Calculated properties

According to r²SCAN, Li2ScTlS2Se2 [P1, #1] (-2.25% uniaxial strain parallel to [010]) has an energy relative to the unstrained cell of 0.733 meV/atom and a uniaxial stress, positive in tension of -0.400 GPa.

At the PET-OMAD-S (machine-learned potential) level, beta-Ga2O3 [C2/m] (-3% biaxial strain in the (001) plane) shows an energy relative to the unstrained cell of 17.95 meV/atom and a mean in-plane stress, positive in tension of -8.940 GPa.

At the MACE-MPA-0 (machine-learned potential) level, D022 VPt3 (under biaxial strain of +1% in the (100) plane) shows an energy relative to the unstrained cell of 2.899 meV/atom and a mean in-plane stress, positive in tension of 3.022 GPa.

According to SevenNet-l3i5 (machine-learned potential), La3CoSn [Pm-3m, #221] (under biaxial strain of +1.6% in the (111) plane) has an energy relative to the unstrained cell of 2.627 meV/atom and a mean in-plane stress, positive in tension of 0.838 GPa.